First-principles data

tetragonal FeNi (101) on top of rhombohedral Y$_{6}$WO$_{12}$ (10$\bar{1}$1) by r²SCAN+rVV10 with HSE06 band edges (remark: this method failed a lab check: a barrier's change between two metals on one substrate) => n-type Schottky barrier height 0.856 eV, p-type Schottky barrier height 3.56 eV
Pmmn Ag3Sn(001) on Pnma SrCaGe(101) by r²SCAN+rVV10 with HSE06 band edges (remark: this method failed a lab check: a barrier's change between two metals on one substrate) => n-type Schottky barrier height 0.0953 eV, p-type Schottky barrier height 0.761 eV
3C-Ag (111) on top of trigonal Sm$_{2}$O$_{2}$S (0001) by r²SCAN+rVV10 with HSE06 band edges (remark: this method failed a lab check: a barrier's change between two metals on one substrate; 4f levels left out) => n-type Schottky barrier height 1.46 eV, p-type Schottky barrier height 2.48 eV
face-centered cubic Au (111) on top of orthorhombic PbO (100) by r²SCAN+rVV10 with HSE06 band edges (remark: this method failed a lab check: a barrier's change between two metals on one substrate) => n-type Schottky barrier height 1.23 eV, p-type Schottky barrier height 1.67 eV